Computed values

compound	symmetry	system	functional	remark	E_surf [J/m^2]
MgB4(0 0 1) slab	#62	film 11.1 angstroms in thickness	r2SCAN	-	2.37
K2CdSbH(1 0 0) slab	#11	film 14.1 angstroms in thickness	r2SCAN	-	0.16
Ca7Pd2Au2(0 1 0) slab	#44	film 7.6 angstroms in thickness	HSE06	doubtful: it includes the strain energy of another functional's geometry	0.72
PbSn2S2Se(1 1 0) slab	#36	film 5.7 angstroms in thickness	PBEsol	-	0.15